| compound | system | theory | remark | result |
|---|---|---|---|---|
| rebonded SB-stepped Si(001)-2×1 surface (otherwise bare) | reaction CH3* + H* → CH4(g) (recombinative desorption) at the two atoms of the upper terrace's last dimer (Si-CH3 and Si-H), in-plane supercell area 4.73 nm² | transition-state theory on RPBE//r2SCAN+rVV10 | r2SCAN+rVV10 missed its lab check on barriers; the steps were kept buckled, though a level form with spins is lower in some methods | log10 of k in 1/s for the activated step at a temperature of 400 °C -6.2; log10 of k in 1/s for the activated step at a temperature of 600 °C -1.7; log10 of k in 1/s for the activated step at a temperature of 800 °C 1.2; log10 of k in 1/s for the activated step at a temperature of 1000 °C 3.1 |
| clean buckled-dimer Ge(100)-p(2×2) | reaction MeOH → OMe* + H* (dissociative adsorption), in-plane supercell area 1.28 nm² | transition-state theory on HSE06-D3(BJ)//r2SCAN+rVV10 | r2SCAN+rVV10 missed its lab check on barriers | log k (base 10, s⁻¹) referenced to the adsorbed state, T = 300 °C 4.8; log k (base 10, s⁻¹) referenced to the adsorbed state, T = 400 °C 6.0 |